First-principles data

Within BEEF-vdW on rev-vdW-DF2 geometries, an ordered monolayer of the phosphonic acid C2H7O3P (R-PO(OH)2 → RPO3H* + ½ H2, R = ethyl) on clean gold (111) surface (molecular coverage 3.43 nm⁻², 1 per periodic cell) (remark: not checked against measurements; without the herringbone reconstruction) is found to have a per-molecule reaction energy ΔEr (from the uncoated surface and gaseous reactant, ΔEr < 0 favorable) of -0.09 eV and a substrate workfunction (WF) before SAM deposition of 5.35 eV. the first transition state in the aqueous cleavage of the Si-C bond of Si(OH)3-CH3 (a cluster model of a low-k organosilicate) by acid hydrolysis with H3O⁺ (2 further explicit waters, etchant at 1 mol/L, dissociative path; at this point: Si-C breaks and H transfer) was studied in ωB97M-V/SMD//B3LYP-D4, where its Wiberg bond index of the Si–C bond to the leaving group equals 0.44, its q_IAO(central Si) equals 1.94 e and its charge of the departing C atom in the intrinsic atomic orbital basis equals -0.92 e. Within DFT-HSE06, substitutional titanium on the lanthanum site in A-lanthanum(III) oxide (M_tot = 0 μ_B at q = -1, M_tot = 1 μ_B at q = -2) (remark: the spin is unsure; a lower electronic state was found; such barriers missed their lab check, and real ones can be far lower) is found to have an electron capture barrier Eb (classical, CCD, initial charge state q = -1) of 0.09 eV and a Marcus barrier for conduction-band electron capture by the -1 charge state of 0.09 eV. Within DFT (LDA), a bilayer of BiTeCl (Te-Bi-Cl from the bottom) in AbC AcB stacking (stacking notation starts at the bottom, capitals mark anions) (remark: not checked against measurements) is found to have a calculated VBM–CBM gap of 1.01 eV. An In atom (bonded to 5 O; 3.34 Å from the defect) at an O vacancy (charge +2; the missing O was bonded to 1 In and 3 Zn; nearest metals Zn at 1.7 Å, Zn at 1.9 Å, Zn at 2.5 Å, In at 2.7 Å and Zn at 3.3 Å) in amorphous In-Zn oxide (In:Zn = 1:5) was studied in LAK on r2SCAN geometries (remark: such values missed their lab check, which had only other elements; a learned potential made the glass; includes a lasting rearrangement of the glass), where its quadrupole coupling constant C_Q of ¹¹⁵In equals 134 MHz. Within r2SCAN on HSE06 geometries, gold at an interstitial site in 4H-carborundum in P6₃mc (4H polytype, charge 0, spin 1/2, about C1 symmetry, nucleus: Si with 2 C at 1.79 to 1.83 Å, 1 Au at 2.15 Å and 2 Si at 2.45 to 2.49 Å, with the most spin) (remark: this charge is never the stable one) is found to have a spin density integrated over the atom's Voronoi cell of 0.361 electrons. An H atom (of a hydroxyl; nearest O at 0.965 and 2.15 Å; its O has In at 2.20 Å (which has 5 O), In at 2.21 Å (6 O), Zn at 2.38 Å (5 O)) at interstitial H (charge -1; as a hydroxyl; nearest metals Zn at 2.6 Å, Zn at 2.6 Å, In at 2.6 Å, In at 2.6 Å and Ga at 2.7 Å) in amorphous indium gallium zinc oxide with an atomic ratio of In:Ga:Zn = 5:1:3 was studied in DFT-r2SCAN (remark: such values missed their lab check, which had only other elements; a learned potential made the glass; metals trap two of the electrons, and in HSE06 such forms are almost never as stable as charge +1; includes a lasting rearrangement of the glass), where its ²H quadrupole coupling C_Q (eQV_zz/h) equals 0.299 MHz and its electric-field-gradient (EFG) asymmetry η equals 0.02. Within HISS, substitutional arsenic on the aluminum site in w-aluminium nitride (M_tot = 1 μ_B at q = +1, M_tot = 0 μ_B at q = 0) (remark: one charge is never the lowest (negative U)) is found to have a mass-weighted atomic displacement between the relaxed +1 and 0 charge states of 4.48 amu^½ Å and a peak atomic displacement for the +1/0 charge-state pair of 0.85 Å. Within r2SCAN+rVV10, the band of the bend of OH bonded to Ga and In (mixed with the Mo-O stretch of O bonded to Ga and Mo; the 2nd highest in wavenumber of 3 such; one mode per cell) at the reacting site after the step O-H* + MoO2Cl2 → O-MoO2Cl* + HCl on amorphous InGaZnO₄ surface model (OH coverage = 6.9 nm⁻²) (A_cell = 1.2 nm²) (remark: one small patch, and a learned potential made the glass; the product may have lower forms) is found to have an assigned motion's contribution to the vibrational band of 58 %. The band of the antisymmetric Si-O stretch of O bonded to two Si (one mode per cell) at the reacting site after the step O-H* + SiMe3(NEt2) → O-SiMe2(NEt2)* + CH4 on amorphous SiO₂ surface model (OH coverage = 4.1 nm⁻²) (A_cell = 1.5 nm²) was studied in rev-vdW-DF2 (remark: such values missed their lab check in r2SCAN+rVV10; one small patch, and a learned potential made the glass; the product may have lower forms), where its harmonic vibrational frequency equals 1112 1/cm. HfS₂ (P-3m1) with 2.08% Br substitution for S (6.2×10²⁰ cm⁻³) (bulk layered structure, periodically repeated neutral impurities, r2SCAN+rVV10 lattice of the pure host, spin-orbit coupling not included) was studied in LAK on r2SCAN+rVV10 geometries (remark: not checked against measurements), where its doping-induced shift of the lowest level of the split conduction band edge equals -0.067 eV, its lowest-sublevel spectral weight of the split conduction band minimum (CBM) equals 27 %, its change in energy on doping of the second-lowest level arising from the conduction band edge splitting equals -0.010 eV, its spectral weight of the second-lowest level of the split conduction band edge equals 63 %, its energy shift due to doping of the third-lowest-lying level of the split conduction band bottom equals 0.130 eV and its spectral weight of the third-lowest CBM-derived level equals 9 %. The hafnium–hydrogen complex (Hf(Ge)–Hᵢ) in hexagonal germanium oxide (charge 0, spin 1/2, about C1 symmetry, nucleus: O with 2 Ge at 1.73 to 1.80 Å, 1.8 Å from the atom with the most spin) was studied in DFT-HSE06 (remark: this charge is never the stable one), where its ¹⁷O hyperfine coupling (Axx + Ayy + Azz)/3 equals -95.5 MHz, its anisotropic part b of the ¹⁷O hyperfine interaction (A∥ = a_iso + 2b) equals -24.3 MHz, its CQ(¹⁷O) equals -6.78 MHz, its EFG asymmetry (Vxx − Vyy)/Vzz equals 0.77, its spin density integrated over the atom's Voronoi cell equals 0.147 electrons and its atomic s spin population ρs (PAW sphere) equals 0.011 electrons. Ge-substituted BP (F-43m, B-site dopant fraction 6.25%, dopant concentration 2.7×10²¹ cm⁻³) (without spin-orbit coupling, periodic arrangement of neutral dopant atoms, undoped bulk r2SCAN cell dimensions) was studied in DFT-r2SCAN (remark: not checked against measurements), where its Fermi level relative to the conduction band minimum in the rigid-band model of the undoped host with the same number of electrons equals 0.468 eV and its DOS at the Fermi level in the rigid-band approximation (undoped host, same electron density) equals 9.4e+21 per eV per cm³. Within HSE06//r2SCAN+rVV10, the removal of one surface atom as GeCl2(g) on initially clean Ge(100)-p(2×2) with buckled dimers after adsorption of 6.3 HCl molecules per nm² (A = 1.28 nm² per surface cell) (remark: not checked against measurements; a rebuilt layer, which a real surface needn't reach; an upper bound) is found to have a lowest removal energy found among the sites, with any ligands supplied by the surface of 1.44 eV. An O atom (bonded to 1 In and 2 Ga at 1.87 to 2.14 Å) in amorphous In-Ga-O with In:Ga = 1:1 (sample 6, generated by quenching, no defect introduced) was studied in r2SCAN with semicore states (remark: such values missed their lab check; a learned potential made the glass), where its oxygen-17 quadrupolar coupling C_Q equals 5.94 MHz. Within DFT-r2SCAN, an O atom (bonded to 2 In and 2 Zn; 3.20 Å from the defect) at two interstitial H from a split H2 (charge 0; as one H on metal and a hydroxyl; the metals nearest to either H are Zn at 1.8 Å, In at 2.0 Å, Zn at 2.5 Å, In at 2.6 Å and In at 2.6 Å) in amorphous In-Zn-O with In:Zn = 2:1 (remark: not checked against measurements; a learned potential made the glass; with the core hole its sign may differ) is found to have a ΔEB(O 1s, initial state) with respect to the pristine-film O average of 0.29 eV and an O 1s binding energy shift without final-state effects, relative to the same atom in the absence of the defect of 0.00 eV. the reaction CH₃CNC(CH)CH₂* → CH₂C(CH)N* + CH₃C* on Al/Cu-terminated θ-CuAl₂(101) was studied in harmonic transition-state theory on r2SCAN+rVV10//rev-vdW-DF2 (remark: the same calculation in rev-vdW-DF2 missed its lab check on barriers; the surface itself rearranges), where its log10 kf(200 °C) in s⁻¹ equals 3.7, its log10 kf(300 °C) in s⁻¹ equals 5.2 and its log10 kf(400 °C) in s⁻¹ equals 6.3. Within r2SCAN+rVV10, the removal of one surface atom as IrI4(g) on initially unpassivated iridium (100) surface with iodine adsorbed to an areal density of 13.6 atoms/nm² (A = 1.18 nm² per surface cell) (remark: not checked against measurements; a rebuilt layer, which a real surface needn't reach; an upper bound) is found to have a lowest removal energy found among the sites, with any ligands supplied by the surface of 2.34 eV. Within r2SCAN molecular dynamics, the recoil ejection of SiH from the surface of initially clean asymmetric-dimer Si(100)-p(2×2) with H added to a coverage of 6.8 × 10¹⁴ atoms/cm² (center-of-mass impulse on SiH along the outward normal, with its Si atom 1.40 Å below the highest atom and 3 Si-Si bonds to the substrate, cell area 1.18 nm², T = 0 K) (remark: this method missed its lab check on differences between elements' cohesive energies) is found to have a threshold recoil energy of 9.38 eV and a ratio of the recoil energy threshold to the removal energy with atoms held fixed of 1.32. an O vacancy with added H near the interface of orthorhombic Hf0.5Zr0.5O2(100) on amorphous Al2O3 (0.7 Å into the amorphous Al2O3 from interface 1) was studied in DFT-r2SCAN (remark: one site in one model; not checked against measurements), where its binding energy (positive if bound) relative to interstitial H 5.4 Å into the amorphous Al2O3 (Fermi level at the CBM of orthorhombic Hf0.5Zr0.5O2) equals 1.03 eV. Within DFT-HSE06, a C vacancy near the interface of SiO2 on the polar faces of 4H-SiC (model 3) (3.2 Å into the 4H-SiC from interface 2, the C face, (000-1), of 4H-SiC against SiO2, at a site bonded to 4 Si) (remark: one site in one model; includes a wider rearrangement of the stack; the carrier is trapped on other atoms nearby; involves a charge that breaks a bond of the interface's own; this method missed its lab check) is found to have a thermodynamic transition level ε(0/-2) relative to the 4H-SiC valence band maximum of 2.73 eV, an EC − E(0/-2) for 4H-SiC of 0.40 eV, an E(0/-2) − EV, with EV of amorphous SiO₂ of 5.41 eV and a trap level (0/-2) below EC of a-SiO₂ of 2.06 eV. An O atom (neighbours Ga at 1.88 Å (which has 4 O), Ga at 1.90 Å (3 O), Ga at 1.91 Å (4 O); 1.79 Å from the defect) at an O vacancy (charge +1; the missing O was bonded to 3 Ga; nearest metals Ga at 2.1 Å, Ga at 2.5 Å, Ga at 2.6 Å, Zn at 2.7 Å and Ga at 3.5 Å) in amorphous indium gallium zinc oxide with an atomic ratio of In:Ga:Zn = 1:3:2 was studied in LAK on r2SCAN geometries (remark: a learned potential made the glass; this form is never the stable one in HSE06), where its s contribution to the local spin moment in the PAW sphere equals 0.009 electrons and its p-orbital spin population in the atom's PAW sphere equals 0.060 electrons. Within r2SCAN-D4/SMD//B3LYP-D4 with no outer waters and a literature proton hydration energy, the acid dissociation [Hg(NO₃)(H₂O)₅]⁺ ⇌ [Hg(NO₃)(OH)(H₂O)₂] + 2 H₂O + H⁺ in water (ligand, in any protonation state: nitrate) (remark: the same calculation in ωB97M-V/SMD missed its lab check; the method's mean absolute error on like measurements is 4.0 log units) is found to have a pKa value at 25 °C of -2.1. Within ωB97M-V//r2SCAN+rVV10, the ligand transfer Cl* + BBr3 → Br* + BClBr2, which hands Br to a top Cu atom (originally bonded to 3 Cl) on (110)-oriented CuCl surface (A = 1.60 nm² per surface cell) (remark: r2SCAN+rVV10 missed its lab check on barriers; includes a rearrangement after desorption; the ligand ends on another atom; the whole slab distorted, so it may not be the real surface) is found to have an overall activation barrier including product desorption (maximum energy increase from any state to a subsequent one) of 0.78 eV.